* cadmium mercury selenide (CdHgSe2) (space group P4/mmm, #123), 1/1 SL: DFT-HSE06 calculated E_gap 0.00 eV
* CaLaTeSe (space group P4/mmm, #123), 3/3 SL: DFT-HSE06 calculated E_gap 0.00 eV
* Sc2Hf4AsP (space group Amm2, #38), 1/1 SL: DFT-HSE06 calculated E_gap 0.00 eV
* intermetallic Co3Pt (space group P4/mmm, #123): DFT-HSE06 calculated E_gap 0.00 eV
* InHS (space group P-1): mBEEF calculated E_gap 2.10 eV
* Pu2Ir3Rh3B4 (space group P6/mmm), 1 + 1 superlattice: DFT-HSE06 calculated E_gap 0.00 eV
* CeSnO4 (space group P4/mmm), 1 + 1 superlattice: WC calculated E_gap 0.64 eV
* tin cadmium telluride (SnCdTe2) (space group P63mc, #186): rev-vdW-DF2 (remark: doubtful: the gap is so narrow that the bands may be crossed or inverted) calculated E_gap 0.14 eV